Simulation summary

Ga DB (N_3 back-bonds) with added O, Si$_{3}$N$_{4}$ on polar GaN, near-interface, d = 0.6 Å into GaN, interface 1: Ga-polar GaN(0001)/Si$_{3}$N$_{4}$ by r²SCAN (remark: one site in one model; the site was built around H, so may be tight; a lower structure may be missing; the passivant also bonds to other atoms; not checked against measurements) → O BE w.r.t. isolated atom (Fermi level at GaN VB maximum, positive = bound) 3.73 eV, energy gain on capture of a neutral O atom from vacuum (Fermi level at the centre of the GaN gap, positive if exothermic) 6.10 eV
extra O atom at the dangling bond of a C atom bound to three Si atoms near the interface of SiO$_{2}$ on the (0001) and (000-1) faces of 4H-SiC, depth 0.9 Å in the 4H-SiC, SiO$_{2}$ on C-face (000$\bar{1}$), interface 2 by HSE (remark: one site in one model; the site was built around H, so may be tight; a lower structure may be missing; not checked against measurements) → binding energy of O relative to a free O atom (positive if bound), charge state +1 before and after binding 4.42 eV, binding energy of O relative to a free O atom (positive if bound), charge state 0 before and after binding 3.76 eV, O binding energy E$_{b}$ (vs. free atom, positive = bound, E$_{F}$ at the 4H-SiC VBM) 4.28 eV, energy released on binding a free O atom with the Fermi level in the middle of the 4H-SiC band gap 3.76 eV
N vacancy with added O near the interface of SiO$_{2}$ on the polar faces of GaN, d = 5.9 Å into GaN, interface 2: N-polar GaN(000$\bar{1}$)/SiO$_{2}$ by r²SCAN (remark: one site in one model; not checked against measurements) → binding energy of O relative to a free O atom (positive if bound), charge state +1 before and after binding 8.20 eV, O BE w.r.t. isolated atom (Fermi level at GaN VB maximum, positive = bound) 8.20 eV, energy gain on capture of a neutral O atom from vacuum (Fermi level at the centre of the GaN gap, positive if exothermic) 8.20 eV, E$_{bind}$(O) (isolated-atom reference, exothermic positive, E$_{F}$ = E$_{CBM}$ of GaN) 8.20 eV
Si dangling bond (backed by two Si and one O) with added O near the interface of HfSiO4 on Si(001), at a depth of 0.6 Å in Si, measured from interface 2 between its lower (001) face and HfSiO$_{4}$ by HISS (remark: one site in one model; the site was built around H, so may be tight; a lower structure may be missing; the passivant also bonds to other atoms; includes a wider rearrangement of the stack; not checked against measurements) → energy required to remove O as a free atom with E$_{F}$ at the top of the Si valence band 6.57 eV, binding energy relative to an isolated O atom with the Fermi level at Si midgap (positive = bound) 7.76 eV, dissociation energy to release a free O atom with the Fermi level at the CBM of Si (positive if bound) 8.46 eV